The W-Al pair (W_{Hf}–Al_{Hf}) in monoclinic HfO2 in P2_1/c (charge -1, spin 1, about C1 symmetry, nucleus: Al with 6 O at 1.85 to 2.12 Å, part of the defect, 3.35 Å from the atom with the most spin) was studied in DD-PBE0 on HSE06 geometries, where its ∫(ρ↑ − ρ↓) dV over the atom's Voronoi cell equals 0.008 electrons.
Within r2SCAN on HSE06 geometries, the C-Al pair (C_{Si}–Al_{Si}) in 4H-SiC (4H polytype, charge 0, spin 1/2, on the quasi-cubic site of Si and the quasi-cubic site of Si, about C1 symmetry, nucleus: C with 1 C at 1.68 Å and 3 Si at 1.93 to 1.94 Å, 2.6 Å from the atom with the most spin) is found to have a ∫(ρ↑ − ρ↓) dV over the atom's Voronoi cell of 0.052 electrons.